We ran ωB97M-V/SMD//B3LYP-D4 on the aqueous cleavage of the Si-C bond of SiF3-CH3 (a cluster model of a low-k organosilicate) by HF2⁻ (4 further explicit waters, etchant at 1 mol/L, associative path) (remark: this method missed its lab check) and found that its reactant-complex free energy at 25 °C, referenced to the free reactants is 28.3 kJ/mol, its G_rel of the 1st TS (forming Si–F bond, 25 °C, zero at separated reactants) is 32.5 kJ/mol, its Gibbs free energy of the first intermediate (adduct) relative to the separated reactants at 25 °C is 1.9 kJ/mol, its ΔG(TS2, Si–F formation + H transfer) vs. separated reactants at 25 °C is 27.5 kJ/mol, its relative free energy at 25 °C of the adduct formed as the second intermediate, with the sum of the isolated reactants set to zero is 24.1 kJ/mol and its Gibbs energy of the third transition state relative to the separated reactants (Si-C breaks and 3 H transfers, 25 °C) is 107.6 kJ/mol. We ran PBE0-D3(BJ)/SMD//B3LYP-D4 on the H3PO4-promoted aqueous-phase hydrolysis of the Si-N linkage in the Si(CH3)2(NH2)-NHSiH3 cluster representing SiCN (3 further explicit waters, etchant at 1 mol/L, associative path) (remark: this method missed its lab check) and found that its reactant-complex free energy at 25 °C, referenced to the free reactants is -27.2 kJ/mol, its G_rel of the 1st TS (forming Si–O bond, 25 °C, zero at separated reactants) is 16.6 kJ/mol, its Gibbs free energy of the first intermediate (adduct) relative to the separated reactants at 25 °C is 3.2 kJ/mol, its ΔG‡ of TS2 (2 H transfers) measured from the separated reactants at 25 °C is 16.7 kJ/mol, its relative free energy at 25 °C of the adduct formed as the second intermediate, with the sum of the isolated reactants set to zero is -31.6 kJ/mol and its free energy at 25 °C of the third activated complex (cleavage of the Si-N bond) with the separated reactants taken as zero is -19.0 kJ/mol. We ran PBE0-D3(BJ)/SMD//B3LYP-D4 on the wet-chemical oxidation of the silicon–germanium bond in SiH(GeH3)F–GeH3 (SiGe cluster model) by aqueous peracetic acid (3 further explicit waters, etchant at 1 mol/L, multistep oxidation) (remark: this method missed its lab check) and found that its reactant-complex free energy at 25 °C, referenced to the free reactants is 27.3 kJ/mol, its G_rel of the intermediate (adduct, 25 °C, separated reactants as reference) is 38.0 kJ/mol, its Gibbs energy of the second transition state relative to the separated reactants (Ge-O forms, Si-Ge breaks, O-O breaks and 2 H transfers, 25 °C) is 63.4 kJ/mol and its Gibbs energy ΔG of the post-reactive complex relative to the reactants at infinite separation (25 °C) is -420.1 kJ/mol. We ran DLPNO-CCSD(T)/CBS//B3LYP-D4 plus ωB97M-V/SMD solvation on the cleavage of the Si-N bond in Si(NH2)3-NHSiH3 (a Si3N4 model cluster) by aqueous F⁻ (3 further explicit waters, etchant at 1 mol/L, associative path) (remark: this method missed its lab check) and found that its reactant-complex free energy at 25 °C, referenced to the free reactants is 27.4 kJ/mol, its G_rel of the 1st TS (forming Si–F bond, 25 °C, zero at separated reactants) is 74.9 kJ/mol, its Gibbs free energy of the first intermediate (adduct) relative to the separated reactants at 25 °C is 51.0 kJ/mol, its Gibbs free energy of the second transition state (H transfer) relative to the separated reactants at 25 °C is 80.4 kJ/mol, its relative free energy at 25 °C of the adduct formed as the second intermediate, with the sum of the isolated reactants set to zero is 76.1 kJ/mol and its free energy at 25 °C of the third activated complex (cleavage of the Si-N bond) with the separated reactants taken as zero is 92.0 kJ/mol. When the aqueous SiF3-OSi(OH)2F + OH⁻ reaction (Si–O cleavage, SiO2 cluster model) (3 further explicit waters, etchant at 1 mol/L, associative path) is calculated with ωB97M-V/C-PCM//B3LYP-D4 (remark: this method missed its lab check), the reactant-complex free energy at 25 °C, referenced to the free reactants is -35.8 kJ/mol, the Gibbs free energy of the first intermediate (adduct) relative to the separated reactants at 25 °C is -41.9 kJ/mol, the ΔG‡ of TS2 (2 H transfers) measured from the separated reactants at 25 °C is -41.6 kJ/mol, the relative free energy at 25 °C of the adduct formed as the second intermediate, with the sum of the isolated reactants set to zero is -104.1 kJ/mol, the Gibbs energy ΔG of transition state 3 (silicon–oxygen bond formation) at 25 °C with respect to the reactants at infinite separation is -68.1 kJ/mol and the G(INT3, adduct) − G(separated reactants) at 25 °C is -75.1 kJ/mol. When the aqueous cleavage of the Hf-O bond of Hf(OH)3-OZr(OH)3 (a cluster model of doped or mixed HfO2) by H2O2 (keeping its O-O bond) (3 further explicit waters, etchant at 1 mol/L, a path on which the metal first binds the new group) is calculated with PBE0-D3(BJ)/SMD//B3LYP-D4 (remark: this method missed its lab check; includes the metal's uptake of water; the metal may hold too few waters; forms with a further bridge, which can be much lower, were left out), the reactant-complex free energy at 25 °C, referenced to the free reactants is -29.9 kJ/mol, the G_rel of the 1st TS (forming Hf–O bond, 25 °C, zero at separated reactants) is -18.4 kJ/mol, the G(first intermediate) − G(separated reactants) at 25 °C (intermediate with the bond intact and a new non-water group on the metal) is -46.7 kJ/mol, the Gibbs free energy of the second transition state (H transfer) relative to the separated reactants at 25 °C is -48.2 kJ/mol, the Gibbs free energy change at 25 °C from the separated reactants to the second intermediate, with the bond intact and a new non-water ligand on the metal center is -50.0 kJ/mol and the G(TS3) − G(separated reactants) at 25 °C for forming the Hf–O bond with 2 H transfers is -39.3 kJ/mol. When the aqueous cleavage of the Si-N bond of Si(NHSiH3)2F-NHSiH3 (a cluster model of silicon nitride) by H2O2 (keeping its O-O bond) (3 further explicit waters, etchant at 1 mol/L, associative path) is calculated with ωB97M-V/SMD//B3LYP-D4 (remark: this method missed its lab check), the reactant-complex free energy at 25 °C, referenced to the free reactants is 30.8 kJ/mol, the Gibbs free energy of the first intermediate (adduct) relative to the separated reactants at 25 °C is 70.9 kJ/mol, the relative free energy at 25 °C of the adduct formed as the second intermediate, with the sum of the isolated reactants set to zero is 28.7 kJ/mol, the G(INT3, adduct) − G(separated reactants) at 25 °C is 27.0 kJ/mol, the free energy at 25 °C of the third activated complex (cleavage of the Si-N bond) with the separated reactants taken as zero is 40.2 kJ/mol and the Gibbs energy ΔG of the post-reactive complex relative to the reactants at infinite separation (25 °C) is -1.3 kJ/mol. We ran ωB97M-V/C-PCM//B3LYP-D4 on the aqueous Ge(GeH3)(SiH3)(OH)-SiH3 + OH⁻ reaction (Ge–Si cleavage, SiGe cluster model) (3 further explicit waters, etchant at 1 mol/L, associative path) (remark: this method missed its lab check) and found that its reactant-complex free energy at 25 °C, referenced to the free reactants is 9.9 kJ/mol, its free energy of TS1 (Ge–O formation with H transfer) relative to the isolated reactants at 25 °C is 29.7 kJ/mol, its Gibbs free energy of the first intermediate (adduct) relative to the separated reactants at 25 °C is 26.6 kJ/mol, its ΔG(IM2) relative to isolated reactants (bond cleaved, new group on central atom, T = 25 °C) is 70.3 kJ/mol, its ΔG‡ for H transfer via TS3 measured from the separated reactants at 25 °C is 86.1 kJ/mol and its Gibbs energy ΔG of the post-reactive complex relative to the reactants at infinite separation (25 °C) is 2.6 kJ/mol.